1. clean rutile TiO2(110), ordered monolayer of the carboxylic acid C7H5F9O2 (R-COOH → RCOO* + H*, R = 1H,1H,2H,2H-perfluorohexyl, H* on a surface anion), Γ = 2.09 molecules nm⁻², 2/cell: rev-vdW-DF2 (remark: this kind of calculation missed its lab check; sensitive to the slab's thickness; such tilts were far too large) mean tilt of the tails from the surface normal 74 degrees
2. bare Ag(111) surface, ordered monolayer of the alcohol C8H18O (R-OH → RO* + ½ H2, R = octyl), Γ = 3.97 molecules nm⁻², 2/cell: rev-vdW-DF2 (remark: this kind of calculation missed its lab check; such tilts were far too large) mean tilt of the tails from the surface normal 45 degrees
3. bare Al(111) surface, ordered monolayer of C6H6O (R-OH → RO* + ½ H2, R = phenyl), Γ = 4.84 molecules nm⁻², 2/cell: rev-vdW-DF2 (remark: this kind of calculation missed its lab check; such tilts were far too large) mean tilt of the tails from the surface normal 19 degrees
4. clean rutile SnO2(110), ordered monolayer of the thiol C11H22S (R-SH → RS* + H*, R = undec-10-enyl, H* on a surface anion), Γ = 4.66 molecules nm⁻², 2/cell: rev-vdW-DF2 (remark: this kind of calculation missed its lab check; sensitive to the slab's thickness; such tilts were far too large) mean tilt of the tails from the surface normal 29.5 degrees
5. bare Ir(111) surface, ordered monolayer of the alcohol C10H5F17O (R-OH → RO* + ½ H2, R = 1H,1H,2H,2H-perfluorodecyl), Γ = 3.14 molecules nm⁻², 2/cell: rev-vdW-DF2 (remark: this kind of calculation missed its lab check; such tilts were far too large) mean tilt of the tails from the surface normal 39.5 degrees
6. hydroxylated wurtzite ZnO(0001), with 5.6 bridging OH per nm², ordered monolayer of the silanetriol C4H12O3Si (O-H* + R-Si(OH)3 → O-Si(OH)2R* + H2O, R = butyl), Γ = 3.7 molecules nm⁻², 2/cell: rev-vdW-DF2 (remark: this kind of calculation missed its lab check; the polar slab has an unscreened field; such tilts were far too large; the silanes aren't cross-linked; protons moved, so the layer isn't quite the equation's product; includes a rearrangement of the surface) mean tilt of the tails from the surface normal 60 degrees